Simulation summary

- Zn3Cd3SnGe5As12 (space group P1, No. 1): DFT-PBEsol energy of mixing from ZnCdGe2As4 and ZnCdSn2As4 in the P1 structure 2.211 meV/atom